First-principles data

WSeTe, 2D sheet by PET-OMat-S (machine-learned potential) => lowest ω_opt(Γ) (< 0 if imaginary) 136.2 cm^-1